Simulation summary

According to r²SCAN+rVV10, S4Se2Sn2Ti in C2/m, no. 12 has a heat of formation of -0.79 eV per atom.